Calculated properties

According to ωB97M-V/SMD//B3LYP-D4, the first transition state in the aqueous cleavage of the Si-O bond of Si(CH2Cl)(OH)2-OSiH3 (a cluster model of a low-k film or a silane's monolayer) by HF2⁻ (3 further explicit waters, etchant at 1 mol/L, associative path; at this point: Si-F forms and H transfer) has a WBI(Si–O_leaving) of 0.65, an IAO-derived charge of the silicon center of 1.81 e, an intrinsic atomic orbital (IAO) charge of the departing oxygen of -1.03 e and a Wiberg bond index (WBI) for the incipient Si–F bond of 0.20. According to r2SCAN-D4//ωB97X-D3(BJ), the gas-phase dissociative electron attachment e⁻ + Co(SiCl3)(CO)4 → Co(CO)4⁻ + SiCl3 (remark: not checked against measurements; the double hybrid and the other functionals disagree) has a thermochemical threshold at 0 K of -0.46 eV. At the binary-encounter-Bethe (BEB) theory on Hartree-Fock orbitals with an ωB97M-V threshold level, gaseous Bi(vinyl)2 (name: divinylbismuth) (remark: not checked against measurements) shows a total electron-impact ionization cross section at 8 eV of 0.246 Å², a total electron-impact ionization cross section at 10 eV of 0.782 Å², a total electron-impact ionization cross section at 12 eV of 1.98 Å², a total electron-impact ionization cross section at 15 eV of 3.98 Å², a total electron-impact ionization cross section at 20 eV of 7.10 Å² and a total electron-impact ionization cross section at 30 eV of 11.4 Å². According to r²SCAN, the Au_Hf defect in monoclinic HfO2 (charge state -3) has a Bader charge of one Hf atom 3.0 Å from the defect center of 2.60 e, a Bader charge of one O atom 3.4 Å from the defect center (lower value of the 2 types at that distance) of -1.37 e, an average Bader charge of 2 O atoms 3.4 Å from the defect center (higher-valued of 2 types at that distance) of -1.31 e, a Bader charge of one Hf atom 3.5 Å from the defect center of 2.60 e, a Bader charge of one Hf atom 3.6 Å from the defect center of 2.62 e and a Bader charge of one Hf atom 3.7 Å from the defect center of 2.61 e. At the r2SCAN ΔSCF on r2SCAN+rVV10 geometries level, a C atom (in C12H11Mo; bonded to 2 C and Mo, and to 2 Mo of the surface) of reacted Mo(C6H6)2 (split into C12H11Mo (on Mo) and H (on Mo)) on clean (110) surface of molybdenum (θ = 0.89 nm⁻²) (remark: not checked against measurements; other products may be lower) shows a core-level C 1s binding-energy shift (relative to C bonded to H, 2 C and Mo in gaseous Mo(C6H6)2, after adding the adsorbate-free surface's work function) of -1.13 eV, an initial-state part of the C 1s shift (relative to C bonded to H, 2 C and Mo in gaseous Mo(C6H6)2, after adding the adsorbate-free surface's work function) of 1.53 eV and a final-state (screening) part of the C 1s shift (relative to C bonded to H, 2 C and Mo in gaseous Mo(C6H6)2, after adding the adsorbate-free surface's work function) of -2.66 eV. At the HSE level, free-standing 1T-ZrSe2 monolayer with Ti at the Zr site (remark: a lower bound, as the guest's own compounds aren't counted; not checked against measurements) shows a formation energy of the neutral defect (Zr-rich, Ti from hcp Ti) of 0.98 eV and a formation energy of the neutral defect (Se-rich, Ti from hcp Ti) of -3.73 eV. At the r2SCAN+rVV10 level, a bilayer of MoSSe (S-Mo-Se from the bottom) in AbA CbC stacking (sites lettered from the bottom, anions in capitals) (remark: not checked against measurements) shows a total energy relative to the AbA BaB configuration of 17.30 meV per unit cell, a Δφ (electrostatic potential in vacuum, above minus below) of 1377.4 mV and a sheet density of electrons donated by the lower layer to the upper layer of 3.24 ×10¹² cm⁻². At the r2SCAN+rVV10 level, the reaction PH3(g) → PH2* + H* (dissociative adsorption; PH2 goes to the Si atom and H to the Ga atom) at the two atoms of one dimer (bare Si and bare Ga) on 2×1-reconstructed clean Si(001) (lateral cell area of 2.36 nm²) shows a TS distance between the P and Si atoms that become bonded of 2.27 Å, a TS distance between the H and Ga atoms that become bonded of 1.91 Å, a TS bond length of the P–H bond that is cleaved of 1.69 Å and a lower bound on the magnitude of the imaginary frequency at the transition state of 551 cm⁻¹. At the PBE0-D3(BJ)//ωB97X-D3(BJ) level, the gas-phase silylation MoO2F2 + SiHCl3 → MoO2(SiCl3)F + HF (remark: not checked against measurements; a species has a lower, rearranged form) shows a ΔrH(298 K) of 106.5 kJ mol⁻¹. According to RPBE//rev-vdW-DF2, an adlayer of tmeda on Ni(111) (0.85 nm² cell, tmeda: tetramethylethylenediamine) (remark: not checked against measurements) has an E_ads per adsorbate at 1.2 nm⁻² (average, negative = bound) of 0.47 eV and an E_ads per adsorbate at 2.4 nm⁻² (average, negative = bound) of 0.64 eV. According to RPBE, a single Cu adatom on Co(0001) with both in-plane lattice constants reduced by 3% has a distance to the closest Co atom at the transition state for the easiest surface hop of 2.37 Å, a height h at the TS of the most favorable hop, above the top atom of the clean surface of 1.98 Å, a q_Bader(TS), lowest-barrier hop of 0.04 e and an adatom local spin magnetic moment, magnitude, by Hirshfeld analysis at the saddle of the minimum-barrier hop of 0.07 Bohr magnetons. At the transition-state theory on rev-vdW-DF2//r2SCAN+rVV10 (no better than guessing on published processes) level, the initial uptake of Mo(CO)6 after the inhibitor 1,3-dimethylimidazol-2-ylidene (100 Pa; a layer with a one-molecule gap in each cell wherever it stays, which leaves SiO2 with none) on clean molybdenum (110) versus OH-terminated amorphous SiO2 (4.1 OH/nm²) (precursor pressure at the surface 10 Pa) (remark: this method missed its lab check on sticking probabilities; first steps on ideal surfaces, not a film's selectivity; one patch of a glass that a learned potential made; the slab has a lower form; this approach missed its lab check on selectivity; uptake on Mo(110) is rough; uptake on SiO2 may be too high) shows a log10[uptake rate on Mo(110) / uptake rate on SiO2] at 150 °C of 11.6, a log10[uptake rate on Mo(110) / uptake rate on SiO2] at 250 °C of 10.3 and a log10[uptake rate on Mo(110) / uptake rate on SiO2] at 350 °C of 9.3. At the RPBE level, a Mo monomer on Rh(110) (remark: the same calculation in r2SCAN+rVV10 missed its lab check on metal adatoms; the adatom is metastable, as it's lower once it enters or rearranges the surface) shows an Eb of the adatom relative to the free atom (negative = bound) of -5.003 eV. At the r²SCAN level, F_O in low-density a-InGaZnO4 (5.53 g/cm³) (n-type limit (EF at the CBM), chemical potentials set by ½F2 and ½O2, original first shell of the O site: Zn at 1.96 Å, In at 2.05 and 2.07 Å) (remark: a learned potential made the glass; not checked against measurements; one site in one model; the ion has left its site, so it's more like an interstitial near a neutral vacancy) shows a formation energy of the defect in the -1 charge state of -0.39 eV. According to GGA-PBEsol, GaN in the NaCl (B1) structure containing 50% indium on the metal sites (zero stress, one Ga24In24N48 special quasirandom structure (SQS)) (remark: the same calculation in r2SCAN+rVV10 missed its lab check) has an energy above the wurtzite phase of 613.7 meV per formula unit. At the HSE level, Bi_W in free-standing monolayer 2H-WS2 (remark: not checked against measurements) shows a formation energy when neutral (from solid Bi and bcc W) of 6.95 eV.